DFT results

* DyPSe4 [P-1]: r2SCAN+rVV10 effective mass of holes at 4° to the ac-plane normal 0.88 m₀, hole mass 8° off the c-axis 1.8 m₀, m* of holes at 9° from the normal to (100) 4.5 m₀
* AgPdTeO6 [P-31c]: DFT-r2SCAN magnetic moment on the silver atom 0.44 μB, magnetic moment on the palladium atom 0.04 μB, magnetic moment on the oxygen atom 0.08 μB
* Eu3SnI8 [R-3m, rhombohedral]: r2SCAN+rVV10 5p orbital population per I atom (occupied states) 5.3, occupied I 5p band centre relative to the VBM -3.80 eV
* La3PtAu3 [C2/m, monoclinic]: DFT-r2SCAN (ρλ)_max (worst transport axis) 29.9 ×10⁻¹⁶ Ω m²